DFT results

* Cs3SeO4F (P-43m): DFT (r2SCAN) CBM effective mass 0.51 m₀
* V2MgCl6 (C2/m): optPBE-vdW (remark: not the ground state) CBM effective mass 1.98 m₀
* GaMgTlI2Br4 (C2): TASK CBM effective mass 1.11 m₀
* Al4Ga4TeSe7 (P3m1): r2SCAN+D3(BJ)-ATM CBM effective mass 0.58 m₀
* ScCuGeS4 (I-4): TASK CBM effective mass 1.17 m₀
* CsCaAs (P4/nmm): WC CBM effective mass 0.21 m₀
* Bi2Mg2RbK (P4mm): DFT (r2SCAN) CBM effective mass 0.10 m₀
* TaLuYAsO8 (I-4m2): DFT (r2SCAN) CBM effective mass 0.55 m₀